Simulation summary

## CoPd, (10-10)-oriented slab, ~9 Å thick ({211} of the parent cubic lattice), outermost Pd replaced by Pt
HSE06 results
work function: 4.82 eV

## Ti3Nb3GeSi2, (10-10)-oriented slab, ~12 Å thick, indexed on the ordered crystal's axes, outermost Si replaced by Sn
PBEsol results
mean distance to the nearest neighbour: 2.581 Å
height between the outermost atoms: 10.61 Å
distance from a replaced site to the nearest atom of the rest of the film: 2.671 Å

## scandium orthotantalate(100) slab (Pmn21), 5.9 Å thin film
PBEsol results
ionization energy: 7.02 eV

## Ti3Ni3PtBi4 (Cm)
r2SCAN results
mean electron mass: 0.63 m_e

## PdNi2InSb(11-20) slab (P3m1), 4.2 Å thin film
PET-OMat-S (machine-learned potential) results
surface energy: 0.94 J/m2

## CaTa2O6 (C2/m), neutral Ta vacancy, 36-atom cell
PBEsol results
net spin moment of the cell: 1 μB
largest spin moment on one atom: 0.344 μB

## distrontium cerium oxide(100) slab (Pbam), 9.1 Å thin film
PBEsol results
ionization energy: 4.98 eV

## tantalum(IV) telluride, vanadium at the tantalum position in a sheet, 1 in every 12 substituted
r2SCAN results
remark: doubtful: the moment doesn't fit the electron count, so bands are partly filled on this k-mesh
net spin moment of the cell: 11.52 μB
largest spin moment on one atom: 1.966 μB